[r2SCAN+rVV10] α-cristobalite SiO2(101) with 4.9 Si-H per nm², etch step (*O)3SiH + HF(g) + HF(g) → (*O)3SiF + HF(g) + H2(g) (HF replacing H, with a second HF as the proton's relay), 1.63 nm² surface cell: transition-state imaginary frequency ν‡ (lower limit) = 957 cm^-1